{"compound": "amorphous InGaZnO4 with 6.9 OH per nm²", "system": "C atom (bonded to 3 H and Al; C-Al 1.95 Å) of intact adsorbed AlMe2Cl, coverage 0.86 per nm²", "method": "r²SCAN ΔSCF on r²SCAN+rVV10 geometries", "remark": "not checked against measurements; one small patch, and a learned potential made the glass; the surface is metastable, as it has a lower form; a bond of the surface opens", "C 1s core-level shift with respect to C bound to 3 H and Al in gaseous dimethylaluminum chloride [eV]": -1.74, "initial-state part of the C 1s shift (relative to C bonded to 3 H and Al in gaseous AlMe2Cl) [eV]": -0.94, "final-state (screening) part of the C 1s shift (relative to C bonded to 3 H and Al in gaseous AlMe2Cl) [eV]": -0.80}
{"compound": "SiO2 on the (0001) and (000-1) surfaces of 4H-SiC", "system": "C atom (bonded to 4 Si at 1.78 to 1.87 Å; 2.7 Å from the defect's centre; 1.6 Å into the 4H-SiC from the interface at the Si face (0001) of 4H-SiC) at interstitial H (charge -1; 0.6 Å into the amorphous SiO2 from the interface at the Si face (0001) of 4H-SiC) in a stack", "method": "PBEsol ΔSCF on HSE06 geometries", "remark": "atoms' shifts narrowly missed their lab check; one small model of the interface", "ΔBE(C 1s) vs. the interior average of defect-free 4H-SiC [eV]": -1.19, "C 1s core-level shift in the initial-state approximation, relative to the average for atoms inside the 4H-SiC in the absence of the defect [eV]": -1.34, "total minus initial-state C 1s core-level shift, both referenced to the mean line inside defect-free 4H-SiC [eV]": 0.15}
{"compound": "Si(100)-(2×1), with one H on each dimer atom", "system": "C atom (in C5H13O2Si; bonded to 2 H and 2 C) of the adsorbed product of the step Si-H* + Si(nPr)(OMe)3 → Si-Si(nPr)(OMe)2* + MeOH, coverage 0.85 per nm²", "method": "r²SCAN ΔSCF on r²SCAN+rVV10 geometries", "remark": "not checked against measurements; the product may have lower forms", "core-level C 1s binding-energy shift (relative to C bonded to 2 H and 2 C in gaseous Si(nPr)(OMe)3) [eV]": -1.03, "initial-state part of the C 1s shift (relative to C bonded to 2 H and 2 C in gaseous Si(nPr)(OMe)3) [eV]": 0.38, "final-state (screening) part of the C 1s shift (relative to C bonded to 2 H and 2 C in gaseous Si(nPr)(OMe)3) [eV]": -1.41}
{"compound": "α-cristobalite SiO2(101) with 4.9 single silanols per nm²", "system": "C atom (in C3H9Al; bonded to 3 H and Al; C-Al 1.96 Å; one of 2 alike) of the adsorbed product of the step O-SiMe3* + Al2Me6 → O-Al2Me5* + SiMe4 (earlier: SiMe3(NMe2) binds at O-H and loses NMe2 as HNMe2), coverage 0.61 per nm²", "method": "r²SCAN ΔSCF on r²SCAN+rVV10 geometries", "remark": "not checked against measurements; the product may have lower forms", "core-level C 1s binding-energy shift (relative to C bonded to 3 H and Al in gaseous Al2Me6) [eV]": -0.22, "initial-state part of the C 1s shift (relative to C bonded to 3 H and Al in gaseous Al2Me6) [eV]": 0.22, "final-state (screening) part of the C 1s shift (relative to C bonded to 3 H and Al in gaseous Al2Me6) [eV]": -0.44}
{"compound": "ZrO2(-111) (monoclinic, clean surface)", "system": "C atom (in C3H8N; bonded to 3 H and N) of the adsorbed product of the step Hf(NEtMe)4 → Hf(NEtMe)3* + NEtMe*, coverage = 0.75/nm2", "method": "HSE06 ΔSCF on r²SCAN+rVV10 geometries", "remark": "not checked against measurements; the product may have lower forms", "C 1s CLS (reference: C bound to 3 H and 1 N in gas-phase TEMAHf) [eV]": -0.72}
{"compound": "Mo(110) surface with a 1/2 ML (2×1) oxygen overlayer in threefold sites", "system": "C atom (bonded to 3 H and N; C-N 1.45 Å) of intact adsorbed HfCp(NMe2)3, coverage = 0.89/nm2", "method": "PBEsol ΔSCF on r²SCAN+rVV10 geometries", "remark": "not checked against measurements; at best metastable, as a reacted form is lower; the hole is probably overscreened in this small cell", "C 1s binding energy shift with respect to C bound to 3 H and one N in gaseous CpHf(NMe2)3 after addition of the adsorbate-free surface's work function [eV]": -0.34}
{"compound": "Ru(0001) with one hcp-bound O atom per four top-layer Ru atoms (2×2 periodicity)", "system": "C atom (bonded to 3 H and Ga; C-Ga 1.97 Å; one of 2 alike) of intact adsorbed GaMe3, coverage = 0.99/nm2", "method": "PBEsol ΔSCF on r²SCAN+rVV10 geometries", "remark": "not checked against measurements; at best metastable, as a reacted form is lower", "ΔE_B(C 1s) relative to gas-phase TMGa (C bound to 3 H and Ga), with Φ of the adsorbate-free surface added to the adsorbate's E_B [eV]": -1.50}
{"compound": "clean CoSi2(111) with the surface stacking sequence Si/Co/Si", "system": "C atom (in C4F5; bonded to F and 2 C) of reacted hexafluorobutadiene (split into C4F5 (on Co and Si) and F (on Si)), coverage = 0.91/nm2", "method": "RPBE ΔSCF on r²SCAN+rVV10 geometries", "remark": "not checked against measurements; other products may be lower", "core-level C 1s binding-energy shift (relative to C bonded to 2 C and F in gaseous C4F6, after adding the adsorbate-free surface's work function) [eV]": -3.71}